Relaxed structures from a DFT study of P on Si's site near the interface of SiO2 on Si0.75Ge0.25(001) strained to Si

They can include metastable forms and reference structures, such as a clean host or a free molecule. Learned potentials proposed many of the starting structures, and made any amorphous part.

A periodic cell (Ge20H6O69PSi112, net moment 1 μB), relaxed in HSE06:
208
Lattice="10.8886 0 0 0 10.8886 0 0.5327 0.1803 30.2467" pbc="T T T"
O 8.352 2.726 0.25
O 2.857 8.214 0.153
Si 4.483 4.111 0.624
Si 1.707 7.109 0.584
Si 3.989 9.329 0.615
Si 1.337 1.306 0.713
Si 7.298 1.56 0.753
Si 9.466 3.799 0.829
Si 7.499 7.405 0.774
Si 9.203 9.123 0.76
Si 2.873 5.429 1.824
Si 5.619 8.227 1.947
Si 2.873 0.057 1.96
Si 8.353 5.546 1.973
Si 0.146 8.212 1.968
Si 5.732 2.77 2.056
Si 8.337 10.869 2.102
Si 0.075 2.63 2.166
Si 4.237 1.434 3.323
Si 1.529 4.106 3.296
Si 4.229 6.807 3.255
Si 1.503 9.587 3.335
Si 7.023 4.18 3.397
Si 9.724 6.84 3.374
Si 6.878 9.587 3.405
Si 9.635 1.323 3.522
Si 2.893 8.21 4.649
Si 2.891 2.801 4.698
Ge 0.164 5.446 4.75
Ge 5.551 5.481 4.741
Si 8.317 8.227 4.705
Ge 5.527 0.059 4.785
Si 8.331 2.801 4.785
Ge 0.148 10.861 4.833
Ge 1.523 1.456 6.148
Ge 1.539 6.888 6.122
Ge 6.95 6.893 6.141
Si 4.16 9.55 6.138
Ge 6.931 1.464 6.172
Si 4.186 4.129 6.151
Si 9.669 4.12 6.182
Si 9.615 9.534 6.183
Si 8.291 0.056 7.539
Si 5.536 2.81 7.542
Si 2.865 5.505 7.535
Si 8.303 5.492 7.526
Si 11.002 8.213 7.522
Si 5.546 8.251 7.527
Si 2.845 10.931 7.525
Si 11.015 2.791 7.56
Si 4.165 1.448 8.873
Si 9.617 1.445 8.907
Si 6.925 4.147 8.887
Si 1.497 4.152 8.9
Si 4.189 6.898 8.902
Si 9.637 6.877 8.883
Si 1.467 9.581 8.877
Si 6.906 9.606 8.893
Si 8.281 8.25 10.231
Ge 5.504 0.089 10.27
Si 2.86 2.818 10.269
Si 8.264 2.817 10.282
Ge 5.543 5.501 10.281
Ge 10.982 5.5 10.28
Si 2.839 8.276 10.267
Ge 10.972 10.932 10.274
Ge 1.482 1.46 11.66
Ge 6.844 1.503 11.709
Si 4.177 4.151 11.704
Si 9.592 4.168 11.682
Ge 1.487 6.907 11.687
Ge 6.938 6.905 11.676
Si 4.141 9.639 11.69
Si 9.565 9.59 11.658
Si 10.951 2.809 13.001
Si 10.924 8.249 13.022
Si 5.526 8.287 13
Si 8.18 10.934 13.011
Si 2.821 0.119 13.105
Si 2.861 5.524 13.077
Si 8.275 5.525 13.1
Si 5.498 2.877 13.177
Si 9.512 1.469 14.275
Si 1.38 9.611 14.349
Si 1.435 4.138 14.359
Si 4.234 6.949 14.394
Si 6.862 9.573 14.421
Si 4.113 1.512 14.545
Si 6.913 4.246 14.538
Si 9.603 6.917 14.461
Si 10.822 10.972 15.578
Si 2.764 8.264 15.658
Si 8.309 2.828 15.805
Ge 11.004 5.512 15.768
Si 8.284 8.299 15.834
Ge 5.508 10.953 15.82
Si 2.887 3.089 15.868
Ge 5.714 5.811 15.933
O 0.818 1.223 16.345
Si 7.148 1.22 17.088
Si 4.021 4.693 17.067
Si 1.701 6.726 17.061
Si 4.001 9.61 17.085
Si 9.393 9.928 17.071
O 2.193 2.871 17.396
Ge 7.073 7.149 17.539
O 8.267 0.119 17.602
Si 0.724 2.229 17.611
O 2.885 5.753 17.62
Si 9.619 3.516 17.697
H 3.105 10.515 17.861
O 4.585 3.873 18.347
O 1.027 7.538 18.312
O 6.404 1.911 18.366
O 10.182 9.346 18.407
O 9.462 4.973 18.507
Si 5.426 8.554 18.588
H 8.976 2.573 18.656
O 0.554 1.286 18.917
O 7.035 4.372 19.039
Si 5.882 3.27 19.064
P 10.578 7.935 19.112
Si 8.091 5.587 19.175
O 5.942 9.852 19.467
O 4.78 7.523 19.687
O 0.442 8.465 20.432
Si 10.971 1.35 20.454
O 5.499 2.974 20.582
O 9.372 1.162 20.695
O 8.151 5.932 20.794
O 0.523 2.786 21.013
Si 5.725 10.316 21.007
O 4.63 0.591 21.223
O 0.8 10.998 21.214
Si 4.785 7.54 21.305
O 7.126 10.873 21.549
Si 4.595 2.159 21.623
O 3.077 2.658 21.593
O 1.768 4.988 21.628
Si 11.078 9.555 21.607
Si 8.678 0.216 21.817
O 3.284 7.206 21.779
O 5.224 9.01 21.824
O 9.472 9.69 21.803
Si 1.682 3.389 21.948
O 5.826 6.459 21.881
Si 7.299 5.881 22.202
Si 2.518 6.048 22.584
O 7.139 4.365 22.768
O 0.893 9.097 22.966
O 5.28 2.432 23.062
O 8.85 0.889 23.264
O 3.629 5.179 23.369
O 7.935 6.782 23.404
O 1.216 3.099 23.462
O 1.527 6.684 23.682
Si 6.326 3.417 23.808
H 1.792 3.352 24.187
Si 0.774 8.025 24.162
O 10.134 7.668 24.443
Si 8.218 1.153 24.716
O 7.329 2.496 24.669
Si 8.679 7.126 24.809
O 5.512 4.331 24.872
Si 4.079 5.062 24.903
O 7.307 10.761 25.147
O 1.414 8.637 25.493
O 2.9 4.179 25.592
O 4.192 6.528 25.551
O 9.46 1.4 25.717
O 8.795 5.76 25.685
O 7.981 8.282 25.727
O 5.505 8.816 25.962
Si 6.973 9.501 26.113
H 2.914 10.575 26.11
O 0.871 2.691 26.406
Si 4.627 7.631 26.65
Si 2.212 9.411 26.662
Si 10.261 2.22 26.846
Si 2.15 3.553 26.88
O 9.436 3.583 27.172
Si 9.055 5.163 27.166
O 3.304 8.344 27.255
O 3.219 2.59 27.604
O 5.396 4.127 27.65
O 7.024 10.126 27.627
O 10.283 6.003 27.842
O 5.481 6.815 27.768
O 1.165 9.927 27.786
O 1.729 4.758 27.86
O 5.48 1.423 27.961
O 7.7 5.361 28.023
O 10.438 1.178 28.078
Si 4.68 2.795 28.254
Si 6.12 5.429 28.319
Si 6.254 0.193 28.696
Si 0.643 5.533 28.769
Si 11.107 10.767 28.793
O 9.993 9.771 29.432
O 1.422 6.746 29.502
O 5.187 10.179 29.519
H 7.75 7.349 29.586
O 7.302 0.905 29.696
O 4.521 3.105 29.836
O 10.924 4.5 29.841
O 5.865 5.346 29.924
H 2.418 2.462 30.014
O 1.057 0.374 30.074

A periodic cell (Ge20H6O69PSi112, net moment 1 μB), relaxed in HSE06:
208
Lattice="10.8886 0 0 0 10.8886 0 0.5327 0.1803 30.2467" pbc="T T T"
O 2.846 8.205 0.168
O 8.345 2.719 0.265
Si 4.453 4.12 0.631
Si 1.695 7.104 0.606
Si 3.968 9.325 0.635
Si 1.311 1.29 0.718
Si 7.278 1.564 0.767
Si 7.485 7.389 0.777
Si 9.182 9.112 0.761
Si 9.46 3.784 0.855
Si 2.857 5.425 1.845
Si 5.608 8.215 1.949
Si 2.849 0.044 1.972
Si 8.341 5.533 1.98
Si 0.127 8.206 1.974
Si 5.708 2.77 2.056
Si 8.321 10.858 2.102
Si 0.069 2.614 2.184
Si 4.228 1.418 3.323
Si 1.525 4.088 3.309
Si 4.226 6.794 3.263
Si 1.49 9.568 3.345
Si 7.014 4.163 3.4
Si 9.717 6.82 3.377
Si 6.872 9.567 3.407
Si 9.63 1.296 3.527
Si 2.89 2.78 4.703
Ge 5.548 5.464 4.744
Si 2.888 8.192 4.652
Si 8.312 8.203 4.704
Ge 5.522 0.04 4.783
Si 8.325 2.777 4.781
Ge 0.159 5.427 4.753
Ge 0.142 10.839 4.842
Ge 1.542 6.862 6.123
Ge 6.952 6.865 6.143
Si 4.162 9.526 6.137
Ge 1.528 1.428 6.151
Ge 6.935 1.434 6.17
Si 4.192 4.103 6.15
Si 9.671 4.088 6.175
Si 9.616 9.497 6.18
Si 5.545 2.783 7.538
Si 2.869 5.475 7.53
Si 8.31 5.457 7.517
Si 5.546 8.222 7.523
Si 11.008 8.185 7.521
Si 2.853 10.903 7.527
Si 8.296 10.903 7.529
Si 11.018 2.761 7.557
Si 4.181 1.419 8.869
Si 9.634 1.39 8.891
Si 1.508 4.119 8.893
Si 6.943 4.107 8.881
Si 9.649 6.835 8.87
Si 4.194 6.864 8.896
Si 1.476 9.553 8.876
Si 6.914 9.569 8.887
Si 8.296 8.206 10.212
Si 8.281 2.747 10.256
Si 2.872 2.784 10.261
Ge 5.558 5.465 10.263
Ge 10.997 5.466 10.27
Si 2.84 8.239 10.261
Ge 5.523 10.947 10.263
Ge 10.997 10.906 10.284
Si 9.632 4.074 11.633
Si 9.591 9.534 11.637
Ge 1.517 1.432 11.68
Ge 6.878 1.448 11.713
Si 4.201 4.111 11.685
Ge 1.492 6.873 11.689
Ge 6.959 6.86 11.657
Si 4.147 9.611 11.665
Si 11.004 2.795 13.029
Si 8.283 5.393 13.008
Si 2.891 5.486 13.05
Si 10.912 8.197 13.033
Si 5.542 8.266 12.957
Si 8.225 10.864 13.002
Si 2.851 10.963 13.122
Si 5.506 2.818 13.158
Si 9.565 1.399 14.255
Si 4.252 6.934 14.339
Si 1.392 9.566 14.35
Si 1.516 4.139 14.393
Si 9.584 6.754 14.358
Si 6.871 9.523 14.398
Si 6.924 4.178 14.496
Si 4.161 1.471 14.576
Si 10.984 0.156 15.605
Si 2.825 8.263 15.639
Si 8.335 2.747 15.741
Si 8.193 8.053 15.71
Ge 11.064 5.541 15.78
Ge 5.73 5.79 15.84
Si 2.958 3.056 15.923
Ge 5.602 10.933 15.858
O 1.107 1.302 16.202
O 9.401 8.887 16.428
Si 10.002 3.821 17.001
Si 4.092 4.705 17.06
Si 1.775 6.773 17.074
Si 4.028 9.617 17.082
Si 7.256 1.205 17.153
Si 9.734 10.182 17.328
Si 0.789 2.269 17.483
O 2.292 2.88 17.496
Ge 7.016 7.105 17.52
O 2.945 5.76 17.612
O 8.394 0.147 17.714
H 3.109 10.539 17.81
O 4.801 3.999 18.339
H 9.532 4.413 18.308
O 6.532 1.955 18.404
O 1.161 7.619 18.353
Si 5.407 8.536 18.602
O 10.423 9.55 18.681
O 0.334 1.37 18.756
Si 6.031 3.321 19.109
O 7.267 4.333 19.22
P 10.71 8.013 19.163
Si 8.098 5.721 19.395
O 5.941 9.843 19.46
O 4.797 7.516 19.736
Si 10.917 1.39 20.349
O 5.539 3.01 20.592
O 0.501 8.384 20.578
O 9.333 1.245 20.688
O 0.552 2.812 20.868
O 7.961 6.137 20.991
Si 5.698 10.349 20.983
O 0.783 0.139 21.061
O 4.61 0.64 21.155
Si 4.696 7.597 21.351
O 3.081 2.74 21.512
O 7.102 10.899 21.527
Si 4.583 2.2 21.584
O 1.698 5.032 21.584
Si 11.085 9.616 21.602
Si 8.649 0.273 21.802
O 3.17 7.284 21.757
O 5.147 9.079 21.825
O 9.475 9.767 21.763
Si 1.661 3.423 21.861
O 5.645 6.521 22.073
Si 7.13 5.977 22.383
Si 2.404 6.115 22.551
O 7.04 4.429 22.864
O 0.852 9.267 23.024
O 5.218 2.438 23.052
O 8.782 0.934 23.262
O 1.167 3.07 23.354
O 3.494 5.252 23.373
O 1.377 6.764 23.604
O 7.754 6.864 23.589
Si 6.225 3.425 23.846
H 1.694 3.344 24.108
Si 0.69 8.117 24.149
O 10.035 7.791 24.405
Si 8.148 1.171 24.721
O 7.231 2.499 24.699
O 5.367 4.32 24.886
Si 3.96 5.097 24.898
Si 8.637 7.197 24.903
O 7.265 10.758 25.148
O 1.354 8.622 25.513
O 2.776 4.211 25.568
O 4.111 6.55 25.568
O 9.385 1.431 25.727
O 8.844 5.814 25.731
O 7.982 8.321 25.879
O 5.478 8.818 25.964
H 2.846 10.589 26.07
Si 6.931 9.527 26.153
O 0.808 2.683 26.405
Si 4.578 7.651 26.657
Si 2.161 9.431 26.655
Si 10.198 2.23 26.862
Si 2.078 3.563 26.87
O 9.399 3.605 27.204
Si 9.029 5.188 27.21
O 3.268 8.388 27.26
O 3.17 2.617 27.583
O 6.964 10.173 27.649
O 5.345 4.149 27.655
O 5.423 6.832 27.779
O 1.125 9.957 27.782
O 1.666 4.764 27.855
O 10.23 6.02 27.935
O 5.418 1.448 27.983
O 7.645 5.383 28.014
O 10.374 1.18 28.088
Si 4.62 2.823 28.257
Si 6.07 5.448 28.325
Si 6.199 0.229 28.722
Si 0.618 5.531 28.808
Si 11.058 10.774 28.798
O 9.959 9.759 29.43
O 1.419 6.736 29.524
O 5.146 10.201 29.545
H 7.74 7.331 29.589
O 7.261 0.934 29.708
O 4.457 3.136 29.837
O 10.939 4.478 29.88
O 5.831 5.358 29.931
H 2.395 2.431 30.008
O 1.002 0.374 30.086

A periodic cell (Ge20H6O69PSi112, charge -1), relaxed in HSE06:
208
Lattice="10.8886 0 0 0 10.8886 0 0.5327 0.1803 30.2467" pbc="T T T"
O 2.86 8.209 0.155
O 8.355 2.722 0.252
Si 4.484 4.111 0.626
Si 1.71 7.104 0.591
Si 3.99 9.325 0.622
Si 1.338 1.302 0.716
Si 7.298 1.558 0.757
Si 9.469 3.793 0.836
Si 7.503 7.401 0.778
Si 9.207 9.121 0.762
Si 2.876 5.425 1.831
Si 2.872 0.051 1.966
Si 8.357 5.541 1.978
Si 0.148 8.208 1.972
Si 5.623 8.223 1.951
Si 5.732 2.768 2.058
Si 8.338 10.865 2.104
Si 0.077 2.623 2.171
Si 4.24 1.429 3.327
Si 1.533 4.099 3.303
Si 4.234 6.802 3.261
Si 1.506 9.58 3.342
Si 7.026 4.174 3.402
Si 9.728 6.834 3.381
Si 6.882 9.581 3.411
Si 9.638 1.315 3.527
Si 2.896 2.794 4.705
Ge 5.556 5.476 4.748
Si 2.897 8.203 4.655
Si 8.322 8.221 4.712
Ge 5.531 0.054 4.792
Si 8.334 2.794 4.789
Ge 0.17 5.44 4.758
Ge 0.152 10.855 4.84
Ge 1.546 6.881 6.132
Ge 6.956 6.885 6.15
Si 4.166 9.543 6.145
Ge 1.529 1.447 6.156
Ge 6.937 1.457 6.181
Si 4.192 4.122 6.159
Si 9.674 4.11 6.187
Si 9.621 9.526 6.191
Si 8.298 0.048 7.548
Si 2.873 5.497 7.546
Si 8.31 5.481 7.534
Si 5.551 8.243 7.535
Si 11.009 8.206 7.532
Si 2.851 10.923 7.534
Si 5.544 2.804 7.552
Si 11.019 2.783 7.568
Si 4.173 1.44 8.88
Si 9.626 1.436 8.918
Si 1.502 4.143 8.906
Si 6.931 4.14 8.901
Si 4.199 6.889 8.914
Si 9.646 6.864 8.889
Si 1.474 9.574 8.89
Si 6.914 9.596 8.9
Si 8.288 8.235 10.235
Ge 5.514 0.082 10.277
Si 2.867 2.811 10.275
Si 8.276 2.811 10.294
Ge 5.552 5.494 10.302
Ge 10.991 5.49 10.291
Si 2.845 8.264 10.279
Ge 10.98 10.925 10.291
Ge 1.491 1.461 11.674
Ge 6.857 1.492 11.717
Si 4.176 4.144 11.719
Si 9.601 4.161 11.7
Ge 1.497 6.893 11.701
Ge 6.959 6.893 11.697
Si 4.152 9.63 11.696
Si 9.577 9.563 11.665
Si 10.976 2.82 13.023
Si 10.918 8.214 13.039
Si 5.539 8.281 13.008
Si 8.197 10.915 13.009
Si 2.831 0.11 13.109
Si 2.854 5.502 13.104
Si 8.303 5.525 13.131
Si 5.509 2.87 13.179
Si 9.523 1.461 14.26
Si 1.39 9.587 14.333
Si 1.404 4.177 14.416
Si 4.242 6.943 14.396
Si 6.876 9.568 14.43
Si 4.124 1.507 14.544
Si 6.936 4.22 14.543
Si 9.664 6.87 14.521
Si 10.837 10.954 15.554
Si 2.76 8.245 15.663
Si 8.34 2.804 15.804
Si 8.304 8.284 15.83
Ge 5.521 10.953 15.832
Si 2.885 3.077 15.86
Ge 10.883 5.372 15.947
Ge 5.724 5.795 15.927
O 0.889 1.151 16.326
Si 1.666 6.691 17.019
Si 7.174 1.225 17.09
Si 4.016 4.687 17.053
Si 3.997 9.603 17.071
Si 9.404 9.927 17.057
O 2.212 2.822 17.387
Si 0.711 2.214 17.549
Ge 7.079 7.146 17.537
O 8.277 0.109 17.607
Si 9.729 3.673 17.564
O 2.886 5.751 17.597
H 3.109 10.511 17.854
O 4.591 3.869 18.334
O 1.045 7.532 18.302
O 6.433 1.924 18.369
O 10.22 9.363 18.385
H 9.058 2.752 18.561
O 9.477 5.034 18.569
Si 5.426 8.553 18.57
O 0.509 1.295 18.88
Si 5.891 3.28 19.057
O 7.017 4.403 19.084
P 10.603 7.947 19.091
Si 8.094 5.6 19.191
O 5.934 9.852 19.465
O 4.789 7.523 19.685
Si 10.931 1.378 20.408
O 0.471 8.491 20.418
O 5.483 2.97 20.572
O 9.335 1.188 20.684
O 8.136 5.975 20.814
O 0.498 2.805 20.984
Si 5.708 10.32 20.997
O 0.766 0.149 21.193
O 4.608 0.591 21.221
Si 4.775 7.549 21.297
Si 4.574 2.163 21.605
O 3.056 2.664 21.587
O 1.752 4.997 21.615
Si 11.07 9.583 21.573
O 7.103 10.88 21.557
Si 8.661 0.223 21.796
O 3.271 7.215 21.766
O 5.206 9.019 21.824
O 9.459 9.7 21.77
Si 1.655 3.395 21.921
O 5.801 6.472 21.911
Si 7.282 5.899 22.206
Si 2.498 6.061 22.564
O 7.125 4.379 22.77
O 0.869 9.137 22.953
O 5.256 2.441 23.051
O 8.84 0.879 23.258
O 1.187 3.11 23.44
O 3.601 5.193 23.365
O 7.916 6.791 23.423
O 1.504 6.708 23.656
Si 6.307 3.42 23.792
Si 0.76 8.055 24.135
H 1.775 3.353 24.157
O 10.124 7.697 24.444
Si 8.204 1.156 24.701
O 7.309 2.495 24.654
Si 8.675 7.139 24.811
O 5.493 4.331 24.863
Si 4.063 5.067 24.891
O 7.297 10.765 25.151
O 4.182 6.529 25.55
O 1.416 8.656 25.468
O 2.888 4.184 25.588
O 9.442 1.412 25.71
O 8.808 5.774 25.689
O 7.976 8.286 25.742
O 5.497 8.819 25.965
Si 6.966 9.505 26.116
H 2.916 10.585 26.114
O 0.864 2.688 26.403
Si 4.617 7.633 26.646
Si 2.206 9.418 26.648
Si 10.25 2.223 26.839
Si 2.142 3.554 26.873
O 9.435 3.59 27.173
Si 9.053 5.17 27.168
O 3.292 8.348 27.247
O 3.212 2.594 27.601
O 5.392 4.128 27.647
O 7.015 10.13 27.63
O 5.468 6.816 27.768
O 1.153 9.93 27.771
O 1.718 4.757 27.855
O 10.276 6.007 27.859
O 5.471 1.423 27.963
O 7.692 5.366 28.015
O 10.425 1.175 28.069
Si 4.673 2.797 28.253
Si 6.113 5.431 28.316
Si 6.248 0.196 28.701
Si 0.641 5.53 28.776
Si 11.102 10.77 28.785
O 9.996 9.772 29.433
O 1.427 6.739 29.507
O 5.184 10.18 29.524
H 7.756 7.343 29.59
O 7.298 0.909 29.696
O 4.518 3.109 29.834
O 10.929 4.491 29.846
O 5.863 5.346 29.921
H 2.425 2.464 30.026
O 1.062 0.383 30.057
